r2SCAN meta-GGA predicts that BaCoF4 (space group Cmc21) has a formation energy of -3.21 eV per atom. Measurements on BaPtCl6 (phase not stated) find a formation enthalpy of -284.9 kcal/mol (298 K). r2SCAN+rVV10 predicts that barium hexachloroplatinate (BaPtCl6) (space group No. 176) has a formation energy of -1.51 eV per atom. r2SCAN+rVV10 predicts that Ba3Sn2O5(OH)4 (space group No. 5) has a formation energy of -2.09 eV per atom. r2SCAN meta-GGA predicts that ScCo3B2 (space group P6/mmm) (no spin) has a formation energy of -0.45 eV per atom. DFT (PBE) predicts that Mn2VCl6 (space group No. 162) has a formation energy of -1.16 eV per atom. r2SCAN meta-GGA gives Cs4Ag2F13 (space group No. 123) a formation energy of -1.90 eV per atom. r2SCAN meta-GGA predicts that LaNiGe (space group No. 109) has a formation energy of -0.77 eV per atom. DFT (PBE) predicts that CsB2F7 (space group P1) has a formation energy of -2.95 eV per atom. DFT (PBEsol) predicts that CsAuS3 (space group P21/m) has a formation energy of -0.47 eV per atom. r2SCAN meta-GGA predicts that 2-manganese tetraphosphide (space group No. 2) has a formation energy of -0.35 eV per atom. r2SCAN+rVV10 predicts that RbRu2O4F3 (space group No. 5) has a formation energy of -1.68 eV per atom. DFT (PBEsol) gives CsBaAsP6 (space group No. 11) a formation energy of -0.45 eV per atom. r2SCAN+D4 predicts that Au3ScCl6 (space group C2/m) has a formation energy of -1.14 eV per atom. DFT (PBE) gives EuHfO3 (space group Pm-3m) a formation energy of -3.23 eV per atom. DFT (PBE) gives Mg2NbN3 (space group C2/m) a formation energy of -0.99 eV per atom. Experiment gives ZnWO4 (P2/c) a formation enthalpy of -293 kcal/mol (298 K). HSE06 hybrid DFT predicts that ZnWO4 (space group F-43m) has a formation energy of -1.98 eV per atom. r2SCAN meta-GGA predicts that MgPtAs (space group F-43m) has a formation energy of -0.67 eV per atom. r2SCAN meta-GGA gives AuAsF6 (space group R-3m) a formation energy of -1.80 eV per atom. r2SCAN meta-GGA predicts that ZrMnCoPt (space group No. 216) has a formation energy of -0.61 eV per atom. r2SCAN meta-GGA predicts that Ga2SnBi2 (space group No. 166) has a formation energy of 0.00 eV per atom. r2SCAN meta-GGA gives barium platinate (BaPtO3) (space group No. 194) a formation energy of -1.63 eV per atom. r2SCAN+U predicts that NaZnFeF6 (space group P-31c) has a formation energy of -2.71 eV per atom. r2SCAN+U gives vanadium ferrite (Fe2VO4) (space group No. 12) a formation energy of -1.95 eV per atom. r2SCAN meta-GGA predicts that AgHgBr3 (space group No. 9) has a formation energy of -0.49 eV per atom.